formula & system & method & remark & transition-state interatomic distance of the V–O bond made in the reaction [Å] & TS bond distance H-O, shorter of the two bonds formed in the reaction [Å] & TS bond distance H-O, longer of the two bonds formed in the reaction [Å] & TS bond length of the shorter of the two O–H bonds that are cleaved [Å] & TS bond length of the longer of the two O–H bonds that are cleaved [Å] & transition-state interatomic distance of the V–O bond broken in the reaction [Å] \\
\hline
α-cristobalite SiO$_2$(101) surface with a single-silanol density of 4.9 nm⁻² & reaction O-VO(OiPr)2* + H2O → O-VO(OH)(OiPr)* + iPrOH (co-reactant's ligand exchange; following O-H* + VO(OiPr)3 → O-VO(OiPr)2* + iPrOH; the grafted V is bonded to one O of the surface), 1.63 nm² cell & r2SCAN+rVV10 & the reference surface relaxed to a lower form & 2.03 & 1.14 & 1.44 & 1.04 & 1.27 & 2.04 \\